{"formula": "AgGaP₂Se₆", "sg": "P3̄1c, no. 163", "xc": "evGW@r²SCAN", "computed smallest valence-to-conduction band gap at the same k-point [eV]": 1.843, "experiment": "AgGaP2Se6 (α, orthorhombic, Pbca): band gap 2.6 eV"}
{"formula": "LaBiFe₂O₆", "sg": "Pmn2₁, no. 31", "xc": "PBEsol", "DOS within ~0.4 eV of EF [states/eV per atom]": 0.607, "spin polarisation in the vicinity of the Fermi level [%]": -62.91, "maximum site-projected spin moment [μ_B]": 2.608}
{"formula": "BaLi₂HfSe₄", "sg": "I4̄2m, no. 121", "xc": "LDA", "computed energy band gap [eV]": 2.23}
{"formula": "BaHfSe₃", "sg": "P6₃/mmc, no. 194", "xc": "PBEsol", "E_f [eV atom⁻¹]": -1.62}